According to r2SCAN0, Er8AuAl7O24 (P-1) has a mass density of 8.56 g/cm^3 and a signed distance to the hull of all other phases (positive above) of 81 meV per atom. At the r2SCAN+rVV10 level, Ca2BeAs2 (Ibam) shows a mass density of 3.68 g/cm^3, a signed distance to the hull of all other phases (positive above) of -53 meV per atom and a cohesive energy per atom of 4.02 eV atom⁻¹. At the r2SCAN meta-GGA level, NaYOs3Si3 (P4/nmm) shows a mass density of 8.94 g/cm^3, a signed distance to the hull of all other phases (positive above) of 121 meV per atom, a cohesive energy per atom of 5.91 eV atom⁻¹ and an electronic density of states at the Fermi level N(EF) of 0.47 per eV per atom. At the r2SCAN meta-GGA level, ScAg3Hg2 (P21/m) shows a mass density of 11.14 g/cm^3, a signed distance to the hull of all other phases (positive above) of 21 meV per atom, a cohesive energy per atom of 2.43 eV atom⁻¹ and an electronic density of states at the Fermi level N(EF) of 0.37 per eV per atom. According to PBE0, LiBa7Ca8(O2)16 (P1) has a mass density of 4.20 g/cm^3 and a signed distance to the hull of all other phases (positive above) of 65 meV per atom. According to r2SCAN+U, Co2Ge3TaO12 (Cmm2) has a mass density of 6.82 g/cm^3 and a signed distance to the hull of all other phases (positive above) of 76 meV per atom. At the r2SCAN meta-GGA level, Hf12N13 (R-3) shows a mass density of 12.95 g/cm^3, a signed distance to the hull of all other phases (positive above) of 2 meV per atom, a cohesive energy per atom of 7.45 eV atom⁻¹ and an electronic density of states at the Fermi level N(EF) of 0.23 per eV per atom. At the r2SCAN+rVV10 level, Tl2In2SiSe6 (I4/mcm) shows a mass density of 6.00 g/cm^3 and a cohesive energy per atom of 3.42 eV atom⁻¹. According to r2SCAN meta-GGA, Be27PoS26 (R3m) has a mass density of 2.66 g/cm^3, a signed distance to the hull of all other phases (positive above) of 75 meV per atom and a cohesive energy per atom of 4.46 eV atom⁻¹. According to r2SCAN meta-GGA, CuZnSc2AlO6 (P2/m) has a mass density of 4.49 g/cm^3, a signed distance to the hull of all other phases (positive above) of 37 meV per atom and a cohesive energy per atom of 5.95 eV atom⁻¹. According to r2SCAN meta-GGA, TlTaN2 (Pbca) (spin polarisation off) has a mass density of 9.28 g/cm^3 and a cohesive energy per atom of 5.60 eV atom⁻¹. According to r2SCAN+rVV10, monoclinic RhBi2 has a mass density of 11.81 g/cm^3, a signed distance to the hull of all other phases (positive above) of -49 meV per atom, a cohesive energy per atom of 3.87 eV atom⁻¹ and an electronic density of states at the Fermi level N(EF) of 0.16 per eV per atom. Measurements on it find a density of 12.06 g/cm³ (α, powder, 293 K, annealed at 250 C, immersion in CCl4). At the r2SCAN meta-GGA level, 2H-VS2 (P63/mmc) shows a mass density of 3.42 g/cm^3, a signed distance to the hull of all other phases (positive above) of 17 meV per atom and a cohesive energy per atom of 4.56 eV atom⁻¹. According to r2SCAN+rVV10, Ba2CdSbP (Cmc21) has a mass density of 5.27 g/cm^3, a signed distance to the hull of all other phases (positive above) of 22 meV per atom and a cohesive energy per atom of 3.48 eV atom⁻¹. At the r2SCAN meta-GGA level, Sc4TiTa2N8 (C2/m) shows a mass density of 6.81 g/cm^3, a signed distance to the hull of all other phases (positive above) of 66 meV per atom, a cohesive energy per atom of 6.79 eV atom⁻¹ and an electronic density of states at the Fermi level N(EF) of 0.22 per eV per atom. At the r2SCAN meta-GGA level, Pm31MgN31S (I4mm) shows a mass density of 7.76 g/cm^3 and a signed distance to the hull of all other phases (positive above) of 23 meV per atom.